Calculated properties

[RPBE ΔSCF on r2SCAN+rVV10 geometries] bare θ-TaN(0001), ending in Ta, surface Ta atom (bonded to H and 3 N, and to 2 C and S of the adsorbate; 0.1 Å above the adsorbate-free surface's top heavy atom) beside reacted EtSH (split into C2H5 (on Ta), S (on Ta) and H (on Ta)), adsorbate coverage of 1.12 per nm² (remark: its lab check passed, but had no case like this; the surface is metastable, as it has a lower form; other products may be lower): core-level Ta 4f7/2 binding-energy shift (relative to the substrate's own line) = -0.20 eV